First-principles data

Crystal	Space group	Functional	Result
orthorhombic intermetallic Zr4TiZn	#65	r²SCAN	reflectance at 450 nm 57 %; reflectance at 550 nm 59 %; reflectance at 633 nm 60 %; reflectance at 650 nm 60 %
tetragonal barium nickel sulfide (BaNiS2)	#129	r²SCAN	density of electronic states at εF 0.30 per eV per atom